Simulation summary

Q: What does DFT (r2SCAN) give for aluminum incorporated on the tin sublattice in cubic Br3FrSn (Pm-3m, cubic) (25% Al) (remark: doubtful)?
A: The M_tot per cell is 0.407 μB and the largest atomic spin magnetic moment is 0.129 μB.

Task: estimate the hybrid DFT (HSE06) result for the (100) surface of Y5InTe4 (I4/m) (9.6 Å film).
Answer: workfunction 3.0 eV

Task: estimate the hybrid DFT (HSE06) result for rhombohedral HoRbS2 (R-3m, rhombohedral) (remark: not the ground state).
Answer: largest atomic spin magnetic moment 3.997 μB

Q: What does SCAN give for a (11-20)-oriented rhombohedral AsLaSSr surface (R3m, rhombohedral) (8.6 Å film)?
A: The ionization potential is 3.8 eV.

Task: estimate the hybrid DFT (HSE06) result for a (010)-oriented orthorhombic Ru6SiV5 surface (Cmmm, orthorhombic) (12.7 Å film).
Answer: DOS near E_F (about ±0.2 eV) 0.666 states/eV per atom

Q: What does DFT (r2SCAN) give for a (11-20)-oriented rhombohedral LiSe2V surface (R3m, rhombohedral) (6.7 Å film)?
A: The EA is 4.8 eV.

Q: What does DFT (r2SCAN) give for the (010) surface of InAl2NAs2 (Cm) (7.5 Å film)?
A: The ionization potential is 5.3 eV.

Q: What does r2SCAN+rVV10 give for Bi substituting for Ta in L12 TaCo3 (Pm-3m) (1 in 8)?
A: The DOS near E_F (about ±0.4 eV) is 0.842 states/eV per atom.

Task: estimate the mBEEF result for PdGeS2Te (C2/m).
Answer: electron effective mass m* 0.67 m0

Q: What does optPBE-vdW give for the (110) surface of TiIrZn2 (F-43m) (10.8 Å film) (remark: doubtful: the cell's symmetry or starting geometry may have kept it from a lower structure)?
A: The DOS near E_F (about ±0.2 eV) is 0.766 states/eV per atom.

Task: estimate the optPBE-vdW result for Sc substituting for Mo in α-MoB2 (P6/mmm) (1 in 8).
Answer: substitution energy -3.0 eV

Q: What does DFT-PBEsol give for neutral bismuth on the aluminum site (site 2 of 2) in rhombohedral Al2BiLaO6 (R3, rhombohedral) (40-atom cell, from the pure elements)?
A: The formation energy is 9.1 eV.

Q: What does DFT (r2SCAN) give for a neutral Mo vacancy (site 1 of 3) in TiMo5IrAg (Pmm2) (32-atom cell)?
A: The DOS near E_F (about ±0.4 eV) is 0.938 states/eV per atom.

Task: estimate the r2SCAN+D3(BJ)-ATM result for a (010)-oriented orthorhombic BaO5RhSr2 surface (Immm, orthorhombic) (5.9 Å film).
Answer: workfunction 3.5 eV

Q: What does DFT (LDA) give for monoclinic barium molybdate (BaMoO4) (C2/c, monoclinic)?
A: The calculated width of the largest electronic gap close to E_F is 4.011 eV and the calculated highest occupied to lowest unoccupied eigenvalue gap is 4.011 eV.
In experiments on BaMoO4 (scheelite, I41/a), the optical gap is 4.47 eV (powder, ball-milled 30 min at 850 rpm, crystallite size 27 nm, UV-Vis absorption).

Q: What does r2SCAN+D3(BJ) give for antimony incorporated on the sulfur sublattice (next to 3 Mo) in trigonal MoSSe3Ta (P3m1, trigonal) (1 in 6)?
A: The DOS near E_F (about ±0.4 eV) is 0.471 states/eV per atom.

Task: estimate the LC-ωPBE result for neutral lead on the magnesium site (next to 4 S and 2 Se) in orthorhombic Mg2Pb4S5Se (Pmm2, orthorhombic) (24-atom cell).
Answer: calculated width of the largest electronic gap close to E_F 4.759 eV and calculated highest occupied to lowest unoccupied eigenvalue gap 4.759 eV

Task: estimate the evGW0@r2SCAN result for CsBH4 (F-43m).
Answer: calculated band gap 9.2 eV

Task: estimate the PET-OMat-S (machine-learned potential) result for tetragonal Fe2Ni2PdPt (P4/mmm, tetragonal).
Answer: enthalpy of formation -0.1 eV per atom

Q: What does rev-vdW-DF2 give for Al2TeSeS3 (Cm)?
A: The enthalpy of formation is -0.7 eV per atom.

Q: What does vdW-DF3-opt1 give for a freestanding sheet of rhombohedral zirconium disulfide (ZrS2) (R-3m, rhombohedral) (2 layers)?
A: The m_h* (harmonic average over directions) is 0.254 m0.

Q: What does PBEsol+DMFT give for the (0001) surface of Mn3C2 (R-3c) (8.8 Å film)?
A: The calculated band gap is 0.0 eV.

Task: estimate the hybrid DFT (HSE06) result for chlorine incorporated on the sulfur sublattice (site 2 of 2) in a sheet of CuNiS4 (1 in 24).
Answer: workfunction 5.4 eV

Q: What does hybrid DFT (HSE06) give for Ba2Sr2SnS5 (Cm) (remark: doubtful)?
A: The 589 nm reflectivity is 26.29 % and the optical extinction coefficient at a wavelength of 589 nm is 0.065.